| Crystal | Space group | System | Method | Remark | Result |
|---|---|---|---|---|---|
| monoclinic hafnium oxide | - | Cd_Hf, net spin 1 μB at charge +1 and 0 μB at charge 0 | r2SCAN + one-dimensional multiphonon theory with HSE06 coupling | the same atoms are lower as another defect; the host also self-traps holes; from an extrapolated curve; near or past the s-wave limit, so it only shows fast capture; such values missed their lab check badly, and real capture can be far faster | direct NMP hole capture cross section, 300 K, charge state 0 2.3e-16 cm² |
| β-silicon nitride | - | Nb_Si, net spin 0 μB at charge +1 and 1 μB at charge 0 | r2SCAN + one-dimensional multiphonon theory with HSE06 coupling | other routes probably dominate; such values missed their lab check badly, and real capture can be far faster | direct nonradiative multiphonon electron capture cross section at T = 300 K, initial charge state +1 3.1e-24 cm²; direct NMP hole capture cross section, 300 K, charge state 0 1.8e-20 cm² |
| hexagonal gallium nitride | - | nearest-neighbor V_Ga–Sc_Ga pair, net spin 3 μB at charge 0 and 2 μB at charge -1 | HSE06 + one-dimensional multiphonon theory | the spin is unsure; from an extrapolated curve; other routes probably dominate; such values missed their lab check badly, and real capture can be far faster | direct NMP hole capture cross section, 300 K, charge state -1 4.9e-18 cm²; direct NMP hole capture cross section, 150 K, charge state -1 5.2e-18 cm²; direct NMP hole capture cross section, 450 K, charge state -1 7.5e-18 cm²; hole capture coefficient Cp at 300 K by direct multiphonon capture, initial charge state -1 5e-11 cm³/s; Ea(σp) near 300 K, q = -1 before capture 0.01 eV |
| 4H-SiC | P63mc | Ga on Si's site next to a vacancy of C, on the hexagonal site of Si and the quasi-cubic site of C, net spin 0 μB at charge +1 and 1 μB at charge 0 | DD-r2SCAN + one-dimensional multiphonon theory with HSE06 coupling | from an extrapolated curve; other routes probably dominate; such values missed their lab check badly, and real capture can be far faster | direct nonradiative multiphonon electron capture cross section at T = 300 K, initial charge state +1 1e-19 cm² |